BaHCl (P4/nmm), (100) surface, 8.7 Å film
functional: HSE06@PBE
conduction band minimum below the vacuum level: 0.9 eV